Calculated properties

Within DFT (LDA), orthorhombic Al₂CaNi₂Pt (space group Cmmm, no. 65) is found to have a density of states within about 0.4 eV of the Fermi energy of 0.394 states/eV per atom and an alloy formation enthalpy from the P6/mmm parent compounds CaNi₃Al₂ and CaPt₃Al₂ of -41.91 meV/atom.
CsKRb2Mg4Sb4 (space group I4mm) was studied in DFT-PBEsol (remark: doubtful), where its ε_∞ (isotropic average) equals 7.806 and its directionally averaged long-wavelength refractive index equals 2.794.